Simulation summary

amorphous indium zinc oxide with an atomic In:Zn ratio of 1:1, O atom (bonded to 3 In; to 4 In without the defect; 3.57 Å from the defect) at interstitial H (charge +1; as a hydroxyl; nearest metals In at 2.6 Å, In at 2.6 Å, In at 2.7 Å, In at 2.8 Å and In at 2.8 Å); r2SCAN (remark: not checked against measurements; a learned potential made the glass; includes a lasting rearrangement of the glass; without the cell's charged background, about 0.2 eV higher per unit of positive charge; with the core hole its sign may differ); initial-state O 1s binding-energy shift (relative to its element's mean in the defect-free film) -0.06 eV; initial-state O 1s binding-energy shift (relative to the same atom without the defect) -0.32 eV
gaseous ZnH(tBu), name: (tert-butyl)hydridozinc; ωB97M-V//ωB97X-D3(BJ) (remark: not checked against measurements); vertical ionization energy 8.66 eV; adiabatic ionization energy 7.98 eV
fluorite-type PtGa2 (Fm-3m); RPBE + Boltzmann transport with electron-phonon scattering (remark: the same calculation in r2SCAN missed its lab check); phonon-limited resistivity at 295 K 13.8 μΩ cm; electron mean free path at 295 K, as ρλ over the phonon-limited resistivity 6.07 nm
N dangling bond (backed by three Ga) near the interface of HfO₂ on GaN(0001), GaN side, 1.2 Å from interface 2 (N-polar (000-1) GaN/HfO₂), EF = 0 at the VBM of GaN, molecular H₂ reservoir; HISS (remark: one site in one model; not checked against measurements); formation energy from the H-passivated site (charge 0) 2.47 eV; formation energy from the H-passivated site (charge -1) 3.68 eV